Simulation summary

Calculations on the etch step (*N)SiF3 + HF(g) + NH3(g) → *NH + NH3(g) + SiF4(g) (HF breaking the last Si-N back bond, with NH3 as the proton's relay; once the site has reacted with 2 HF; the site also has a dative bond to *NH2) on β-Si3N4(10-10) with 4.5 × 10¹⁴ NH2/cm² and 4.5 × 10¹⁴ NH/cm² (1.32 nm² cell) with r2SCAN+rVV10 yield a r(N–H) (newly formed bond, product) of 1.02 angstrom.